Computed values

Q: What does DFT-PBEsol give for a neutral Cᵢ center in fluorite-type PtAl₂ (24-atom cell, Pt-rich)?
A: The defect formation enthalpy ΔHf is 2.94 eV.

Task: estimate the DFT-PBE result for a P_C center in C (Fd3̄m) (1 in 54).
Answer: cell parameter a 3.605 Å, average bond length at the dopant site (4 nearest neighbors) 1.707 Å and volume change per atom 2.855 %

Q: What does DFT-PBE give for NbAs₂ (C2/m)?
A: The minimum atomic pair distance r_min is 2.481 Å.

Q: What does DFT (LDA) give for the (101̄0) face of wurtzite InSb (11.8 Å film)?
A: The EA is 4.15 eV.
Experiment gives InSb (F-43m) an electron affinity of 4.72 eV.

Task: estimate the DFT (r2SCAN) result for Al substituting for Si in HfSiC2 (P63mc) (under +0.8% of biaxial strain in the (0001) plane (on the ordered crystal's own axes), 1 in 8).
Answer: energy of substitution 0.70 eV

Task: estimate the revPBE result for the (0001) face of Ge (P6₃/mmc) (7.4 Å film).
Answer: N(E) within ~0.2 eV of EF 0.478 states/eV per atom

Q: What does DFT-PBE give for a (100)-oriented slab of PdNi₅ (about 8 Å thick ({110} on the underlying cubic axes), with Pt for the outermost Ni)?
A: The work function is 5.21 eV.

Q: What does optB86b-vdW give for a (001)-oriented slab of In (about 7 Å thick, with Fe for the outermost In)?
A: The work function is 4.43 eV.

Task: estimate the HSE06@PBE result for ordered Cs₀.₅Rb₀.₅I (R3̄m).
Answer: theoretical energy band gap 4.70 eV

Q: What does DFT-PBE give for ZrPtS₄ (Imma)?
A: The B0 is 37 GPa.

Task: estimate the DFT (r2SCAN) result for the (112̄0) face of In₂GaPAs₂ (P3m1) (4.2 Å film).
Answer: EA 3.55 eV

Q: What does DFT (r2SCAN) give for TiV₂W₃N₆ (Imm2)?
A: The average distance between Ti and its 6 nearest neighbours is 2.149 Å.

Q: What does DFT-PBE give for the (11-20) surface of PdAgCuIn (P3m1) (4.6 Å film)?
A: The mean nearest-neighbour (NN) spacing is 2.615 Å, the film thickness (nucleus to nucleus) is 3.832 Å and the minimum atomic pair distance r_min is 2.414 Å.

Task: estimate the PW91 result for the (010) face of orthorhombic PbF₂ (7.7 Å film) (remark: doubtful: it includes the strain energy of another functional's geometry).
Answer: γ_surf 0.19 J m-2

Task: estimate the DFT (r2SCAN) result for ZrSnO₄ (I4₁/a).
Answer: mass density 6.616 g cm⁻³, mean nearest-neighbour (NN) spacing 2.006 Å, cell parameter a 5.088 Å, unit cell dimension c 10.63 Å, average distance between Zr and its 4 nearest neighbours 2.134 Å and average distance between Sn and its 4 nearest neighbours 1.981 Å

Task: estimate the PBE+D3 result for the (110) surface of zinc-blende AlAs (F-43m) (6.0 Å film).
Answer: EA 5.08 eV
In the lab, AlAs (F-43m) shows an electron affinity of 3.5 eV (300 K).

Task: estimate the DFT-PBEsol result for a neutral Ir_P center in BaIr₂P₂ (I4/mmm) (25-atom cell).
Answer: average outward relaxation of the first-neighbor shell around the defect -0.132 Å and max. displacement of host atoms 0.405 Å

Task: estimate the DFT (r2SCAN) result for MgSn₂GeO₄ (Pm).
Answer: electron effective mass 0.40 m_e

Q: What does MACE-MPA-0 (machine-learned potential) give for HfZrGe2O8 (Pm)?
A: The volume per atom is 11.7 Å^3/atom.

Q: What does HSEsol give for Be₆P₂BiAs (Fmm2)?
A: The theoretical energy band gap is 0.00 eV.

Q: What does DFT (LDA) give for the (001) face of AgCu₂Sn (Cmcm) (6.6 Å film) (remark: doubtful: it includes the strain energy of another functional's geometry)?
A: The γ_surf is 1.13 J m-2.

Q: What does DFT-PBE give for the (111) face of fluorite-type NiSi₂ (6.2 Å film)?
A: The work function is 4.58 eV.
Measurements on NiSi2 (Fm-3m) find a work function of 5.03 eV.

Q: What does PET-OMat-S (machine-learned potential) give for ZnCd₂Te₃ (Cm)?
A: The volume per atom is 34.0 Å^3/atom.

Q: What does PET-OMat-S (machine-learned potential) give for TiNiSi₄ (R3̄m)?
A: The E_form is -0.34 eV atom⁻¹.

Task: estimate the DFT-PBE result for the (100) face of B31 NiSi (5.2 Å film).
Answer: N(E) within ~0.2 eV of EF 0.729 states/eV per atom

Q: What does SevenNet-l3i5 (machine-learned potential) give for Sn₂SiGeO₈ (P1)?
A: The Voigt–Reuss–Hill shear modulus is 12.94 GPa, the Young's modulus (Voigt–Reuss–Hill average) is 31.68 GPa, the highest Γ-point phonon frequency of the simulation cell is 999.0 cm⁻¹, the formation energy referenced to the C2 phases of SnSiO₄ and SnGeO₄ is 5.433 meV atom⁻¹, the νH is 0.224 and the vL (polycrystal) is 3.276 km s⁻¹.

Task: estimate the PET-MAD-S 1.6+D3(BJ) (machine-learned potential) result for Ag₃NbS₄ (P4̄3m).
Answer: νH 0.259, vL (polycrystal) 3.156 km s⁻¹, polycrystalline shear wave velocity 1.801 km s⁻¹ and Debye temperature from elastic constants 198.2 K

Task: estimate the DFT-PBEsol result for MnFeNi₆ (P4/mmm).
Answer: volume per atom 10.7 Å^3/atom

Q: What does DFT (r2SCAN) give for a neutral Oᵢ center in L10 PdPt (32-atom cell) (remark: doubtful)?
A: The N(E) within ~0.4 eV of EF is 1.322 states/eV per atom.

Task: estimate the DFT-PBEsol result for the (110) face of MgZrRuGa (F4̄3m) (4.5 Å film).
Answer: work function 3.66 eV

Task: estimate the rev-vdW-DF2 result for a sheet of Sc2Ge2S5 (P-3m1) (2 layers).
Answer: cleavage energy Ecl 0.29 J m-2

Q: What does DFT-PBE give for a neutral Nᵢ center in B1 HfN (32-atom cell)?
A: The N(E) within ~0.4 eV of EF is 0.272 states/eV per atom.